Simulation summary

ωB97X-D3(BJ) gives gaseous Pt(MeCp)Me2(NH2)⁻ (doublet, rearranged, anion of: amidodimethyl(methylcyclopentadienyl)platinum) a shortest Pt-C distance of 2.063 Å and a Pt-N distance of 1.942 Å.